An O atom (of a hydroxyl; neighbours Ga at 1.87 Å (which has 4 O), Zn at 2.00 Å (4 O); H at 0.989 Å; 0.99 Å from the defect) at interstitial H (charge +1; as a hydroxyl; nearest metals Ga at 2.3 Å, Zn at 2.4 Å, Zn at 2.5 Å, Ga at 2.6 Å and Zn at 3.2 Å) in InGaZnO4 (amorphous, quench rate = 3 K/ps) (broadening of 1 eV, energy axis shifted so the ZnO peak matches experiment) was studied in r2SCAN with a full core hole (remark: such values missed their lab check; a learned potential made the glass), where its onset of the O K-edge absorption (where the cross-section reaches 0.25 Mb) equals 533.89 eV, its centroid of the O K-edge absorption (over 528 to 548 eV) equals 539.51 eV, its peak energy of the O K-edge absorption (1st of 3 peaks) equals 536.0 eV, its peak energy of the O K-edge absorption (2nd of 3 peaks) equals 538.9 eV and its peak energy of the O K-edge absorption (3rd of 3 peaks) equals 546.5 eV.